formula; space group; system; method; result
Ga3AlN4; P-43m; +0.8% biaxial strain in the (001) plane; DFT (PBEsol); "lowest q = 0 optical phonon frequency ν_opt (minus sign if imaginary) 188.7 1/cm; average lattice thermal conductivity at room temperature 113.9 W/m-K; lattice thermal conductivity κ⊥ (normal to c) at room temperature 114.5 W/m-K; c-axis component of the lattice thermal conductivity tensor at room temperature 112.6 W/m-K; mean κ_lat of the monoisotopic crystal at room temperature 125.2 W/m-K"
Fe2MnTi3; P4/mmm, no. 123; at a pressure of 2 GPa; PET-OMat-S (machine-learned potential); lowest q = 0 optical phonon frequency ν_opt (minus sign if imaginary) 114.3 1/cm
SrMg5Sb4; P-3m1; -; DFT (PBEsol); lowest q = 0 optical phonon frequency ν_opt (minus sign if imaginary) 45.21 1/cm
ScSI; R-3m, no. 166; -; rev-vdW-DF2; lowest q = 0 optical phonon frequency ν_opt (minus sign if imaginary) 51.64 1/cm
In2ScYN4; P2/m, no. 10; -; DFT (PBEsol); "lowest q = 0 optical phonon frequency ν_opt (minus sign if imaginary) 106.0 1/cm; direction-averaged optical dielectric constant 9.073; average lattice thermal conductivity at room temperature 7.483 W/m-K; mean κ_lat of the monoisotopic crystal at room temperature 7.486 W/m-K; directionally averaged long-wavelength refractive index 3.012"
Al3Ni2; Immm; +2% biaxial strain in the (100) plane; DFT (PBEsol); lowest q = 0 optical phonon frequency ν_opt (minus sign if imaginary) 78.94 1/cm
MoSSe; Cm, no. 8; (100) biaxial strain, ε = +2.25%; rVV10; lowest q = 0 optical phonon frequency ν_opt (minus sign if imaginary) 110.2 1/cm
SnSiO4; Cmmm; +2% uniaxial strain along [001]; DFT (r2SCAN); "lowest q = 0 optical phonon frequency ν_opt (minus sign if imaginary) 156.4 1/cm; mean κ_lat of the monoisotopic crystal at room temperature 18.98 W/m-K"
SnTi2; I4/mmm, no. 139; +1.2% shear deformation between [001] and [100]; PET-OMAD-S (machine-learned potential); lowest q = 0 optical phonon frequency ν_opt (minus sign if imaginary) 186.4 1/cm
chalcopyrite copper gallium telluride; -; -; MACE-MPA-0 (machine-learned potential); lowest q = 0 optical phonon frequency ν_opt (minus sign if imaginary) 60.46 1/cm
SnSr6O8; Fm-3m, no. 225; -; DFT (PBEsol); "lowest q = 0 optical phonon frequency ν_opt (minus sign if imaginary) 72.49 1/cm; direction-averaged optical dielectric constant 3.652; average lattice thermal conductivity at room temperature 5.080 W/m-K; mean κ_lat of the monoisotopic crystal at room temperature 5.097 W/m-K; directionally averaged long-wavelength refractive index 1.911; birefringence n∥ − n⊥ relative to the optic axis 0.000"
Ir4Cu3Ge2; P-3m1, no. 164; constrained to the Cu3Co4Ge2 lattice; DFT (PBEsol); lowest q = 0 optical phonon frequency ν_opt (minus sign if imaginary) 105.4 1/cm